We ran DFT-r2SCAN on Fe_i in B-tantalum(V) oxide in No. 15 and found that its distance from the Fe atom to its nearest neighbour, O (charge +5) is 1.79 Å, its distance from the Fe atom to its nearest neighbour, O (charge +3) is 1.90 Å, its distance from the Fe atom to its nearest neighbour, O (charge +2) is 1.93 Å, its distance from the Fe atom to its nearest neighbour, O (charge +1) is 1.96 Å and its distance from the Fe atom to its nearest neighbour, O (charge 0) is 1.97 Å.